With DFT-r2SCAN, we obtain for MnAl3 intermetallic in #139 a net magnetic moment of 0.00 μB per atom.
With r2SCAN+rVV10, we obtain for Rb2AuBi intermetallic in #63 a density of 6.28 g/cm³, an energy above competing phases of -28 meV/atom and a cohesive energy of 2.49 eV/atom.
With r2SCAN+rVV10, we obtain for ScZrS2 (scandium zirconium sulfide) in #166 a shear modulus of 62 GPa and a Young's modulus of 160 GPa.
Calculations on Cu2Au2TiO4 in P42/n with r2SCAN+U yield a net magnetic moment of 0.00 μB per atom.
Calculations on Ti15Mn8Co8Ga intermetallic in #107 with DFT-r2SCAN yield a volume of 13.0 Å³ per atom.
With DFT-r2SCAN, we obtain for SrRhAl intermetallic in #129 a net magnetic moment of 0.00 μB per atom.
With r2SCAN+rVV10, we obtain for Pd3Hg5Te (palladium mercury telluride) in #119 a net magnetic moment of 0.00 μB per atom.
With r2SCAN+U+rVV10, we obtain for Mo2OBr2 in #12 a lead of the best altermagnetic order over the best other of -1.0 meV per magnetic atom.